Mg₃Ir₂Cu [Cmmm] by r2SCAN (remark: without LO-TO splitting) → highest Γ-point phonon frequency 362 cm^-1
AlTe [I4/mcm] by LDA → heat of formation -0.17 eV per atom
Cd₅SeTe₄ [R3m], -3% (0001) biaxial strain by Stillinger-Weber (force field) → energy difference ΔE with respect to the unstrained lattice 16.59 meV atom⁻¹, half-trace of the in-plane stress tensor (compression negative) -2.765 GPa
AlSCl [P3m1], uniaxially strained by +1.5% along [1-100], zero transverse strain by HSE06+D3 → calculated band gap 4.89 eV